First-principles data

Formula  Space group  System  Method  Remark  Result  experiment
MoSeTe  P6_3mc  2D sheet, 1 layer thick  sX-LDA  doubtful  ionization potential 6.0 eV  -
B1 chromium mononitride  -  Li-on-Cr substitution, 1 out of 16  PBEsol+DMFT  not the ground state  largest lasting moment of a d shell in the paramagnet 2.632 μB; largest instantaneous moment of a d shell 2.905 μB  -
CaPtGa  P-6m2  -  MS-PBEl  -  density of states within about 0.2 eV of the Fermi level 0.552 states/eV per atom; mean Fermi velocity 6.579 10⁵ m/s  -
AgCd2GaO4  I-42m  (100) surface, 5.1 Å film  HSE06  -  calculated band gap 2.1 eV  -
Au3Cu2Zn3  P-62m  Ga-on-Au substitution, 1 out of 9  HSE06  doubtful: the k-mesh, or the interpolation on it, may be too coarse  substitution energy 0.2 eV  -
Bi3SSb2  C2/m  -  r2SCAN  -  lattice constant a 7.710 Å; lattice constant b 12.72 Å; lattice constant c 4.509 Å; density 8.349 g/cm³; mean distance to the nearest neighbour 3.068 Å; mean distance from S to its 6 nearest neighbours 3.053 Å  -
AlSiSrZn2  I4mm  neutral missing Si atom, supercell of 25 atoms  r2SCAN  -  density of states within about 0.4 eV of the Fermi level 0.293 states/eV per atom  -
In2S5Zn2  R3m  Br-on-S substitution (next to 1 Zn), 1 out of 20  rev-vdW-DF2  -  calculated gap between filled and empty levels 0.000 eV  -
Br5ClKNa2Y  P1  -  SCAN  doubtful: it includes the strain energy of another functional's geometry  energy of formation -2.1 eV per atom  -
AuIn2SbSn2(11-20) slab  R-3m  5.4 Å slab  WC  -  calculated band gap 0.0 eV  -
Cu8GaGe2  Immm  -  HSE06  -  volume 13 Å³ per atom  -
CaPZr  P4/nmm  -  HSE06  -  density of states within about 0.2 eV of the Fermi level 0.197 states/eV per atom  -
MoTi(010) slab  Pmmn  7.9 Å slab  r2SCAN  -  density of states within about 0.2 eV of the Fermi level 1.029 states/eV per atom  -
BiC2GeTi4  P-6m2  -  HSE06  doubtful: it includes the strain energy of another functional's geometry  energy of formation -0.7 eV per atom  -
IrPt3(111) slab  Pm-3m  13.5 Å slab  HSE06  -  calculated band gap 0.0 eV  -
B-tantalum(V) oxide  C2/c  -  GW (G0W0 from PBE)  -  calculated widest gap near the Fermi level 4.500 eV; calculated gap between filled and empty levels 4.500 eV  Ta2O5 (phase not stated): band gap 4.0 eV